Computed values

r2SCAN predicts that a Zn atom (bonded to 4 O; 3.07 Å from the defect) at interstitial H (charge +1; as a hydroxyl; nearest metals Zn at 2.3 Å, In at 2.5 Å, Zn at 2.8 Å, In at 2.9 Å and Zn at 3.1 Å) in amorphous InGaZnO4 (cooled at 270 K/ps) (remark: such values missed their lab check; a learned potential made the glass) has a quadrupole coupling C_Q of ⁶⁷Zn of -20.6 MHz and a field-gradient asymmetry η of 0.60.